## C15 ZrZn₂ (space group Fd3̄m)
r2SCAN results
bulk modulus: 113 GPa

## monoclinic indium selenide InSe₂ (space group C2/m)
r2SCAN+rVV10 results
bulk modulus: 34 GPa

## kyanite-type Al₂GeO₅
r2SCAN results
bulk modulus: 176 GPa

## PtSeS (space group P3m1)
r2SCAN+rVV10 results
bulk modulus: 49 GPa

## tetragonal Zr-Cd compound Zr₂Cd₃ (space group I4/mmm)
r2SCAN results
bulk modulus: 85 GPa

## triclinic scandium zirconate (space group P1̄)
r2SCAN results
bulk modulus: 193 GPa

## tetragonal Tl₂CdSiTe₄ (space group I4̄2m)
r2SCAN+rVV10 results
bulk modulus: 28 GPa

## monoclinic silver mercury indium selenide AgHg₂InSe₄ (space group Cm)
r2SCAN results
bulk modulus: 45 GPa

## Cr5B2P (space group I4/mcm)
r2SCAN results
bulk modulus: 176 GPa

## monoclinic nickel manganese indium oxide NiMnIn₂O₆ (space group P2₁/c)
r2SCAN+rVV10 results
bulk modulus: 205 GPa

## orthorhombic Cu₂GeTeS₂ (space group Imm2)
r2SCAN results
bulk modulus: 71 GPa

## rhombohedral V-Zn compound V₇Zn (space group R3̄m)
r2SCAN results
bulk modulus: 135 GPa

## Sb4S5 (space group P21)
r2SCAN+rVV10 results
bulk modulus: 11 GPa

## Ba2ZnWO6 (space group Fm-3m)
r2SCAN+U results
bulk modulus: 142 GPa

## hexagonal Th-Mn-Ga-Sn compound ThMn₆Ga₂Sn₄ (space group P6/mmm)
r2SCAN results
bulk modulus: 76 GPa

## orthorhombic barium strontium oxide BaSr₂O₃ (space group Immm)
r2SCAN results
bulk modulus: 86 GPa

## PbSe3 (space group P21/m)
r2SCAN+rVV10 results
bulk modulus: 20 GPa

## hexagonal ordered In₀.₂₅Ga₀.₇₅Te (space group P6₃mc)
r2SCAN results
bulk modulus: 17 GPa

## RbSnTe3 (space group P-1)
r2SCAN+rVV10 results
bulk modulus: 15 GPa

## orthorhombic cesium nitrate (space group Pmmn)
r2SCAN+rVV10 results
bulk modulus: 25 GPa
experiment: CsNO3 (P31): bulk modulus 19.2 GPa

## monoclinic Pr-Pt-Ga compound Pr₃Pt₈Ga₃ (space group C2/m)
r2SCAN results
bulk modulus: 130 GPa

## triclinic sodium hafnium oxide Na₆Hf₂O₇ (space group P1̄)
r2SCAN results
bulk modulus: 85 GPa

## cubic Ta-Mo compound Ta₃Mo (space group Fm3̄m)
r2SCAN results
bulk modulus: 220 GPa

## tetragonal sodium dysprosium oxide NaDyO₂ (space group I4₁/amd)
r2SCAN results
bulk modulus: 109 GPa